DFT results

## trigonal lanthanum orthotellurate (space group #150)
DFT-r2SCAN results
La 5d orbital occupancy per atom: 1.1
La 5d-band center vs. VBM (occupied states): -2.32 eV
La 4f orbital occupancy per atom: 0.2
La 4f-band center vs. VBM (occupied states): -1.37 eV
Te 5s orbital occupancy per atom: 0.7
Te 5s-band center vs. VBM (occupied states): -8.64 eV